First-principles data

PBE0-D3(BJ)//ωB97X-D3(BJ) gives the gas-phase reaction Ru(cyclo[CHCHCHCHN])(EtCp) + SiF(OSiH3)3 → Ru(EtCp)F + Si(OSiH3)3(cyclo[NCHCHCHCH]) (second reactant: a molecular model of a fluoride; surface modeled: silica) (remark: not checked against measurements) a reaction enthalpy at 298 K of 232.3 kJ/mol.
PBE0-D3(BJ) predicts that the gas-phase reaction WO2F2 + NH3 → WO2F(NH2) + HF (remark: not checked against measurements) has a reaction enthalpy at 298 K of 28.0 kJ/mol and a reaction entropy at 298 K and 1 bar of -3 J/(mol K).
r2SCAN-D4//PBE0-D3(BJ) gives the gas-phase reaction Ti(C5Me5)(OMe)3 + HF → TiF(OMe)3 + C5Me5H (remark: not checked against measurements) a reaction enthalpy at 298 K of -47.1 kJ/mol.
PBE0-D3(BJ) predicts that the gas-phase reaction TiHF3 → TiF2 + HF (remark: not checked against measurements) has a reaction enthalpy at 298 K of 276.0 kJ/mol and a reaction entropy at 298 K and 1 bar of 154 J/(mol K).
RPBE//PBE0-D3(BJ) predicts that the gas-phase reaction Al(C2H5)I2 → AlHI2 + C2H4 (remark: the same calculation in ωB97M-V missed its lab check) has a reaction enthalpy at 298 K of 107.8 kJ/mol.
PBE0-D3(BJ) predicts that the gas-phase reaction Sc(NEtMe)3 → Sc(NHMe)(NEtMe)2 + C2H4 (remark: not checked against measurements) has a reaction enthalpy at 298 K of 95.5 kJ/mol and a reaction entropy at 298 K and 1 bar of 175 J/(mol K).
ωB97M(2)//PBE0-D3(BJ) predicts that the gas-phase reaction Hdmap → CH3C(CH2)OH + HN(CH3)2 (Hdmap: 1-dimethylamino-2-propanol) (remark: not checked against measurements) has a reaction enthalpy at 298 K of 67.0 kJ/mol.
ωB97M(2)//PBE0-D3(BJ) predicts that the gas-phase reaction InCl2(NHEt) → InHCl2 + HN=CHMe (remark: not checked against measurements) has a reaction enthalpy at 298 K of 93.2 kJ/mol.
CCSD(T)//PBE0-D3(BJ) gives the gas-phase reaction ZnMe(tBu) → ZnHMe + Me2C=CH2 (remark: not checked against measurements) a reaction enthalpy at 298 K of 79.2 kJ/mol.
r2SCAN-D4//ωB97X-D3(BJ) gives the gas-phase protolysis RuCp2 + HI → RuCpI + CpH (remark: the same calculation in ωB97M-V missed its lab check on transition metals' reaction enthalpies) a reaction enthalpy at 298 K of 167.0 kJ/mol.
PW6B95-D3(BJ)//ωB97X-D3(BJ) predicts that the gas-phase reaction WF6 + SiH3NHSiH3 → W(N(SiH3)2)F5 + HF (second reactant: a molecular model of an imide bridge; surface modeled: silicon nitride) (remark: not checked against measurements) has a reaction enthalpy at 298 K of 36.0 kJ/mol.
r2SCAN-D4//PBE0-D3(BJ) gives the gas-phase reaction Nb(N(CH3)2)5 → NbH(N(CH3)2)4 + CH3NCH2 (remark: not checked against measurements) a reaction enthalpy at 298 K of 163.3 kJ/mol.
r2SCAN-D4//PBE0-D3(BJ) gives the gas-phase reaction Ga(NEtMe)3 + H2O → Ga(NEtMe)2(OH) + HNEtMe (remark: not checked against measurements) a reaction enthalpy at 298 K of -30.9 kJ/mol.
ωB97M(2)//PBE0-D3(BJ) predicts that the gas-phase reaction Hf(vinyl)Cl3 → HfHCl3 + C2H2 (remark: not checked against measurements) has a reaction enthalpy at 298 K of 190.3 kJ/mol.
CCSD(T)//PBE0-D3(BJ) predicts that the gas-phase reaction Y(OtBu)3 + H2O → Y(OH)(OtBu)2 + tBuOH (remark: not checked against measurements) has a reaction enthalpy at 298 K of 12.1 kJ/mol.
ωB97M-V//ωB97X-D3(BJ) predicts that the gas-phase ligand exchange Pt(acac)2 + AlCl3 → Pt(acac)Cl + Al(acac)Cl2 (acac: acetylacetonate) (remark: not checked against measurements) has a reaction enthalpy at 298 K of -30.6 kJ/mol, a Gibbs energy of reaction at 100 °C and 1 bar of -49.6 kJ/mol, a Gibbs energy of reaction at 200 °C and 1 bar of -54.6 kJ/mol, a Gibbs energy of reaction at 300 °C and 1 bar of -59.5 kJ/mol and a Gibbs energy of reaction at 400 °C and 1 bar of -64.4 kJ/mol.